Calculated properties

formula, symmetry, case, functional, remark, result
amorphous 4:1:1 indium-gallium-zinc oxide, -, "O atom (bonded to 5 In; 2.71 Å from the defect) at interstitial H (charge -1; as H on metal; nearest metals Ga at 1.6 Å, In at 2.0 Å, In at 3.1 Å, In at 3.3 Å and In at 3.4 Å)", HSE06 on r2SCAN geometries, such values missed their lab check; a learned potential made the glass; usually not the lowest form at this charge; includes a lasting rearrangement of the glass, quadrupole coupling C_Q of ¹⁷O 1.70 MHz
outward hopping of atomic F at the Mo(100) facet, -, "1.3 F/nm², most stable site at 2.15–4.3 Å depth → most stable site at depth ≤ 2.15 Å", RPBE on rescaled rev-vdW-DF2 geometries, not checked against measurements, overall barrier (without zero-point energy) 0.29 eV
InGaZnO4, "P2/m, #10", "Zn(Ga)-V(O) associate, Ga and Zn ordered in rows, charge 0, spin 1/2, on the O site with 2 Ga and 2 Zn at a mean 1.99 Å, about Cs symmetry, nucleus: Zn with 4 O at 1.97 to 2.21 Å, with the most spin, mean of 2 alike", r2SCAN on HSE06 geometries, this charge is never the stable one, quadrupole coupling eQVzz/h of ⁶⁷Zn 26.8 MHz; net spin on the atom (in its Voronoi cell) 0.202 electrons
(110) MgF2 surface, -, "reaction Mg* + 2 F* + CF3COOH(g) → Mg vacancy + MgF(CF3COO)(g) + HF(g) at a top Mg atom (originally bonded to 5 F), 1.58 nm² supercell", r2SCAN+rVV10, this method missed its lab check on which materials etch, overall reaction energy per atom removed 5.75 eV
aqueous cleavage of the Si-Si bond of SiH(OSiH3)2-SiH3 (a cluster model of silicon's native oxide) by HF2⁻ with NH4⁺, -, "1 M pre-complexed etchant, +3 explicit H2O, associative route", LC-ωPBE-D3(BJ)/SMD//B3LYP-D4, "this method missed its lab check; B3LYP-D4 and ωB97M-V disagree, so the saddle may be misplaced", "Gibbs energy barrier at 25 °C (largest rise from the reactants or any minimum reached first) 87.8 kJ/mol; log10 of the Eyring rate per bond in s⁻¹ (25 °C, 1 mol/L of preassociated etchant) -2.6"
"atomic H on the (0001) facet of Ru precovered with 3.1 N,N′-dimethylacetamidinate ligands per square nanometre", -, "1.59 nm² cell, Me-amd: N,N'-dimethylacetamidinate", r2SCAN+rVV10//rev-vdW-DF2, the same calculation in rev-vdW-DF2 missed its lab check on clean surfaces; the clean surface's cell may differ in width, change in adsorption energy from the clean surface (positive if weaker) 0.03 eV
Pb diffusion along the Σ11 (113)[1-10] symmetric tilt grain boundary in fcc Rh, -, -, PBEsol, the same calculation in r2SCAN missed its lab check, "activation energy including any defect formation (along [1-10]) 2.63 eV; activation energy including any defect formation (along [33-2]) 3.37 eV; activation energy in the easiest direction minus the bulk's -0.95 eV; activation energy in the easiest direction minus the bulk's, plus the segregation energy -1.46 eV"
gaseous SbOCl3, -, name: trichlorooxoantimony, G0W0@ωB97X-D3(BJ)//ωB97X-D3(BJ), not checked against measurements, "binding energy of occupied level 2 (counted from the highest, with levels of like energy grouped) 12.6 eV; binding energy of occupied level 3 (counted from the highest, with levels of like energy grouped) 12.9 eV; binding energy of occupied level 4 (counted from the highest, with levels of like energy grouped) 13.5 eV; binding energy of occupied level 5 (counted from the highest, with levels of like energy grouped) 14.3 eV; binding energy of occupied level 6 (counted from the highest, with levels of like energy grouped) 15.3 eV; binding energy of occupied level 7 (counted from the highest, with levels of like energy grouped) 19.0 eV"
RhSi, "Pnma, #62", "Sc(Rh) defect, rich limits from the elemental reference phases or the onset of spontaneous vacancy formation, neglecting secondary compound phases", RPBE on r2SCAN geometries, not checked against measurements, "solution energy (Rh-rich, Sc from bulk Sc) 1.19 eV; solution energy (Si-rich, Sc from bulk Sc) -0.39 eV"
amorphous Ga-Zn oxide (Ga:Zn = 5:1), -, "O atom (bonded to 2 Ga and 1 Zn; 2.39 Å from the defect) at an O vacancy with one H 2.2 Å away (charge -1; as H on metal; the missing O was bonded to 2 Ga and 1 Zn; the metals nearest to the vacant site are Ga at 1.4 Å, Ga at 1.6 Å, Zn at 2.4 Å, Ga at 2.7 Å and Zn at 3.1 Å)", HSE06 on r2SCAN geometries, such values missed their lab check; a learned potential made the glass; metals trap two of the electrons, quadrupole coupling C_Q of ¹⁷O 5.91 MHz
Na-doped wurtzite ZnO with 8.33% cation substitution and compensating O vacancies on 4.17% of O sites, -, "σ = 0, Zn44Na4O46 SQS (one configuration), homogeneous P reversal, wurtzite → h-BN-like → inverted wurtzite", r2SCAN+rVV10, -, mean travel of the anions relative to the cations 1.229 Å; effective charge of an anion over its travel -2.02 e
interstitial H in amorphous In-Si-Zn oxide (In:Si:Zn = 3:1:2), -, "145-atom sample no. 4, Fermi level at the conduction band minimum, against ½H2", DD-PBE0, a learned potential made the glass; not checked against measurements; includes a lasting rearrangement of the glass, "formation energy at the most stable site (charge -1, as a hydroxyl beside two trapped electrons) -0.39 eV"
"NiAl(100), Al-terminated: cyclo[CCHCHCHCH]* → CHCHCHCCH*", -, -, rev-vdW-DF2, not checked against measurements, reaction energy (each species adsorbed separately) -0.19 eV
amorphous oxide of In and Ga in the atomic ratio 1:2, -, "O atom (bonded to 3 Ga at 1.83 to 1.88 Å), quenched structure 5, no defects", HSE06 on r2SCAN geometries, such values missed their lab check; a learned potential made the glass, quadrupole coupling C_Q of ¹⁷O 5.55 MHz
hydroxyl-terminated monoclinic HfO2(-111) with 2.3 terminal and 2.3 bridged OH per nm², -, "band of the twist of CH2 bonded to C and Si (mixed with the rock of CH3 bonded to C; the lower in wavenumber of 2 such; one mode per cell) at the reacting site after the step O-H* + Si(nPr)Cl3 → O-Si(nPr)Cl2* + HCl, 1.3 nm² surface cell", r2SCAN+rVV10, the product may have lower forms, share of the named motion in the band 47 %
amorphous 1:3:6 indium-gallium-zinc oxide, -, "Zn atom (bonded to 4 O; 3.50 Å from the defect) at an O vacancy holding one H (charge -1; as H on metal; the missing O was bonded to 1 Ga and 3 Zn; nearest metals Zn at 1.5 Å, Ga at 1.7 Å, Zn at 2.0 Å, Zn at 2.3 Å and Ga at 3.4 Å)", r²SCAN, "not checked against measurements; a learned potential made the glass; metals trap two of the electrons, and in HSE06 such forms are almost never as stable as charge +1; without the cell's charged background, about 0.2 eV higher per unit of positive charge; with the core hole its sign may differ", initial-state Zn 1s binding-energy shift (relative to its element's mean in the defect-free film) 0.17 eV; initial-state Zn 1s binding-energy shift (relative to the same atom without the defect) -0.08 eV
vitreous ZnSnO3, -, "reaction Zn-O + NH3 → Zn-NH2 + H-O of one molecule with one Zn-O bond, at one 1.92 Å bond picked for a low transition state, with the attacked Zn bonded to 4 O, and the leaving O to 2 Zn and 1 Sn at angles of 123° and 125° to the bond, with the molecule beside it, before it reacts", r2SCAN+rVV10, a learned potential made the glass; other bonds change too, Bader charge of the attacked Zn 1.29 e; Bader charge of the leaving O -1.28 e; Bader charge of the molecule's N -1.39 e; Bader charge of the transferred H 0.47 e
p(2×2) asymmetric-dimer reconstruction of clean Ge(100), -, "surface Ge atom (bonded to 3 Ge, and to Ga of the adsorbate; 0.2 Å below the adsorbate-free surface's top heavy atom) beside intact adsorbed GaMe3, areal coverage of 0.78 per square nanometer", HSE06 ΔSCF on r2SCAN+rVV10 geometries, "its lab check passed, but had no case like this; a 3p hole stands in for the 3d one; at best metastable, as a reacted form is lower", "core-level Ge 3d5/2 binding energy (from the vacuum level of the adsorbate-free surface, calibrated to one measured line) 33.40 eV; core-level Ge 3d5/2 binding-energy shift (relative to the substrate's own line) -0.42 eV"
amorphous-phase Ga2O3, -, "Ga atom (bonded to 5 O; 3.34 Å from the defect) at an O vacancy holding two H (charge +2; as one H on metal and a hydroxyl; the missing O was bonded to 3 Ga; nearest metals Ga at 1.9 Å, Ga at 2.3 Å, Ga at 2.5 Å, Ga at 2.7 Å and Ga at 2.9 Å)", HSE06 on r2SCAN geometries, such values missed their lab check; a learned potential made the glass, quadrupole coupling C_Q of ⁷¹Ga 9.9 MHz
second transition state in the aqueous cleavage of the Si-H bond of Si(SiH3)3-H (a cluster model of silicon) by OH⁻, -, "2 further explicit waters, etchant at 1 mol/L, associative path; at this point: Si-H breaks", ωB97M-V/SMD//B3LYP-D4, -, Si-H Wiberg bond order (bond to the leaving group) 0.14; intrinsic atomic orbital charge on the central Si 0.53 e; intrinsic atomic orbital charge on the leaving H -0.43 e
α-quartz SiO2(10-10) with 7.6 vicinal silanols per nm², -, "Al atom (bonded to 3 C, and to O of the surface) of intact adsorbed AlMe3, coverage 0.76 per nm²", r2SCAN ΔSCF on r2SCAN+rVV10 geometries, not checked against measurements, core-level Al 2p3/2 binding-energy shift (relative to Al bonded to 3 C in gaseous AlMe3) -1.35 eV; initial-state part of the Al 2p3/2 shift (relative to Al bonded to 3 C in gaseous AlMe3) -0.46 eV; final-state (screening) part of the Al 2p3/2 shift (relative to Al bonded to 3 C in gaseous AlMe3) -0.89 eV
"Zn+W co-substituted rocksalt GaN (cation-site fractions: 25% Zn, 8.33% W)", -, "zero external stress, random alloy modelled by one Ga32Zn12W4N48 SQS", LDA, the same calculation in HSE06 missed its lab check, calculated band gap (counting any defect levels) 0.94 eV
amorphous InGaZnO4 capped with amorphous Al2O3, -, added S atom (bonded to 1 O at 1.64 Å and 2 Al at 2.35 to 2.45 Å; 5.6 Å into the amorphous Al2O3 from the interface) at an O vacancy with added S (charge +2; 5.6 Å into the amorphous Al2O3 from the interface) in a stack, r2SCAN ΔSCF on HSE06 geometries, atoms' shifts narrowly missed their lab check; one small model of the interface; includes a wider rearrangement of the stack; a final state kept from drawing electrons into an empty level, "core-level S 2p3/2 binding energy (on a scale that puts the mean O 1s line of the amorphous Al2O3 at 531 eV, calibrated to one measured line of each element) 164.42 eV"
reactant complex of the gas-phase abstraction Cu(P(CH3)3)(acac) + O → Cu(P(CH2)(CH3)2)(acac) + OH, -, triplet; acac: acetylacetonate, ωB97X-D3(BJ), -, entropy at 298 K and 1 bar relative to the separated reactants -119.2 J/(mol K); Cu-O distance (additional bond between the two reactants) 1.83 Å; Cu-O Mayer bond order (additional bond between the two reactants) 0.86; total Hirshfeld charge on the first reactant's atoms 0.40 e; net spin population on the first reactant's atoms 0.91